Calculated properties

Compound	Case	Theory	Remark	Shortest Mg-Al distance from the solute [angstrom]	Atomic magnetic moment of the Mg solute, Hirshfeld partitioning [μB]	V_Voronoi of the Mg solute [Å³]
Mg at the coincidence interface of Al(111) with Ti-terminated TiN(111)	most stable site, one solute atom per 0.90 nm², matched at 13:12 surface cells, rotated by 16.1°, TiN strained by -1.7% and -1.7%	r2SCAN meta-GGA	an idealized interface, with no sites tried inside the TiN	2.79	0.00	17.0